Calculated properties

PBEsol on HSE06 geometries predicts that a Hf–Ca defect pair (HfAl–CaAl) in alpha-Al2O3 (charge +2, spin 1, about C1 symmetry, nucleus: Al with 6 O at 1.79 to 2.20 Å, 2.2 Å from the atom with the most spin) has a ²⁷Al nuclear quadrupole coupling constant (NQCC) of -6.80 MHz and a spin density integrated over the atom's Voronoi cell of -0.002 electrons.